Calculated properties

| Crystal | Symmetry | Case | Method | Remark | Formation energy [eV] |
|---|---|---|---|---|---|
| V3PdCu | I4mm | neutral Cu-on-Pd antisite, 25-atom cell, from the pure elements | r²SCAN+SOC | doubtful: it includes the strain energy of another functional's geometry | 0.69 |
| tetragonal Bi$_8$Ca$_4$Ni$_3$ | P$\bar{4}$m2 | neutral vacancy on the Ca sublattice (11-fold site), 30-atom cell, μ$_i$ = μ$_i$(pure element) | r²SCAN | - | 2.70 |
| Zn2Cr3AlSe8 | R-3m | neutral Se vacancy (next to 1 Al, 2 Cr and 1 Zn), 28-atom cell, from the pure elements | SOGGA | doubtful: it includes the strain energy of another functional's geometry | 3.09 |
| rhombohedral Cd$_2$S$_6$TeZn$_5$ | R3m | neutral Cu in an interstitial position, 42-atom cell, μ$_i$ = μ$_i$(pure element) | DFT-LDA | - | 2.23 |
| orthorhombic AgAu$_5$ | Amm2 | neutral vacancy on the Au sublattice (site 2 of 5), 36-atom cell, Ag-rich growth conditions | PET-OMat-S (machine-learned potential) | - | 0.43 |
| Be12Nb | I4/mmm | neutral Be vacancy (12-fold site), 52-atom cell, Nb-rich | HSE | doubtful: it includes the strain energy of another functional's geometry | 1.55 |
| trigonal Ca$_2$Cu$_2$Mg | P$\bar{3}$m1 | neutral N in an interstitial position, 30-atom cell, μ$_i$ = μ$_i$(pure element) | optB88-vdW | doubtful: it includes the strain energy of another functional's geometry | -2.09 |
| tetragonal CuIrO$_4$ | I4$_1$md | neutral vacancy on the O sublattice (next to 1 Cu and 2 Ir), 24-atom cell, μ$_i$ = μ$_i$(pure element) | MACE-MPA-0 (machine-learned potential) | - | 2.38 |